wurtzite zinc(II) oxide, N_O-Cu_Zn complex, charge 0, spin 1, about C1 symmetry, nucleus: Cu with 1 N at 1.82 Å and 3 O at 1.98 to 2.02 Å, part of the defect and with the most spin
functional: PBEsol on HSE06 geometries
remark: not checked against measurements
C_Q(⁶³Cu): -77.5 MHz